## Si-for-Al substitution at the Σ5 (310)[001] symmetric tilt grain boundary in NiAl of CsCl type, one solute atom per 0.78 nm²
DFT-PBEsol results
remark: not checked against measurements
effect of solute on work of separation, per solute atom, Rice-Wang (positive = cohesion-enhancing, negative = embrittling), ground-state solute site on either fracture surface: -0.26 eV

## Al impurity at the Sigma 11 (332) symmetric tilt boundary about [1-10] in fcc Cu, one solute atom per 1.20 nm²
DFT-PBEsol results
remark: only its sign in r2SCAN was checked against measurements
solute-induced change in the work of separation per solute atom in the Rice-Wang model, solute staying where cleavage leaves it (negative = embrittling): -0.01 eV

## B solute at the Σ9(114)[1-10] STGB in bcc Mo, one solute atom per 0.84 nm²
DFT-PBEsol results
remark: only its sign in r2SCAN was checked against measurements
effect of solute on work of separation, per solute atom, Rice-Wang (positive = cohesion-enhancing, negative = embrittling), ground-state solute site on either fracture surface: 0.55 eV

## tin at the Σ5 (310)[001] symmetric tilt grain boundary in fcc rhodium, one solute atom per 0.91 nm²
DFT-r2SCAN results
remark: only its sign was checked against measurements
effect of solute on work of separation, per solute atom, Rice-Wang (positive = cohesion-enhancing, negative = embrittling), ground-state solute site on either fracture surface: -1.31 eV
ΔW_sep (solute at its lowest-energy fracture-surface site): -0.23 J/m^2

## W at the hcp Ru Σ13 (31-40)[0001] symmetric tilt boundary, one solute atom per 0.83 nm²
DFT-PBEsol results
remark: only its sign in r2SCAN was checked against measurements
solute-induced change in the work of separation per solute atom in the Rice-Wang model, solute staying where cleavage leaves it (negative = embrittling): 0.35 eV

## interstitial B at the coincidence interface of RuAl(110) with Ti-terminated TiN(111), one solute atom per 1.64 nm², matched at 13:21 surface cells, rotated by 11.3°, TiN strained by 1.7% and -1.2%
DFT-PBEsol results
remark: the same calculation in r2SCAN missed its lab check; an idealized interface, with no sites tried inside the TiN; the conductor would break within itself first
Δ(2γ_int) per solute atom in the Rice-Wang model, solute on the TiN fracture surface (negative = embrittling): 1.01 eV

## (101) twin boundary of C54 TiSi2 with an interstitial F atom, one solute atom per 0.80 nm², with a the shortest axis and c the longest
DFT-PBEsol results
remark: not checked against measurements
solute-induced change in the work of separation per solute atom in the Rice-Wang model, solute staying where cleavage leaves it (negative = embrittling): -4.05 eV

## Cl-doped Σ3 (111)[1-10] symmetric tilt grain boundary of fcc Ir, one solute atom per 0.77 nm²
DFT-PBEsol results
remark: only its sign in r2SCAN was checked against measurements
solute-induced change in the work of separation per solute atom in the Rice-Wang model, solute staying where cleavage leaves it (negative = embrittling): -4.28 eV

## S substituting for Al at the Σ11 (113)[1-10] symmetric tilt grain boundary in L12 Al3Sc, one solute atom per 1.11 nm²
DFT-r2SCAN results
remark: not checked against measurements
solute-induced change in the work of separation per solute atom in the Rice-Wang model, solute staying where cleavage leaves it (negative = embrittling): -1.15 eV
work of separation with solute minus that without, per area (solute not moved to another surface site after cleavage): -0.17 J/m^2
free-surface segregation energy ΔE_seg^FS in Al3Sc, relative to the solute on a substitutional bulk site, with the solute where cleavage leaves it (negative = segregation favored): -2.16 eV

## interstitial F at the coincidence interface of Al3Sc(111) with Ta-terminated WC-type TaN(0001), one solute atom per 0.87 nm², matched at 1:4 surface cells, rotated by 0°, TaN strained by -1.6% and -1.6%
DFT-PBEsol results
remark: the same calculation in r2SCAN missed its lab check; an idealized interface, with no sites tried inside the TaN; the conductor would break within itself first
Δ(2γ_int) per solute atom in the Rice-Wang model, solute on the Al3Sc fracture surface (negative = embrittling): -2.23 eV

## N_i at the (110) twin boundary in MnP-type NiSi, one solute atom per 0.68 nm²
RPBE results
remark: not checked against measurements; the fracture surfaces are metastable
effect of solute on work of separation, per solute atom, Rice-Wang (positive = cohesion-enhancing, negative = embrittling), ground-state solute site on either fracture surface: -2.04 eV

## Si substituting for Al at the metastable form of the Σ5 (310)[001] symmetric tilt grain boundary in θ-CuAl2, one solute atom per 0.91 nm²
DFT-r2SCAN results
remark: not checked against measurements
effect of solute on work of separation, per solute atom, Rice-Wang (positive = cohesion-enhancing, negative = embrittling), ground-state solute site on either fracture surface: -0.13 eV
ΔW_sep (solute at its lowest-energy fracture-surface site): -0.02 J/m^2
surface binding energy of the solute with respect to a substitutional site in bulk CuAl2, most stable site on either fracture surface, negative for binding: -0.57 eV